[r2SCAN+rVV10] m-HfO2 (-111) slab in vacuum (P21/c, 6 cation layers), Sm-doped in the top cation layer, 2 Sm on Hf sites and 1 oxygen vacancy per 44 Å², unpassivated (remark: this method missed its lab check): segregation energy from the film's middle (negative if favorable) = -1.403 eV per Sm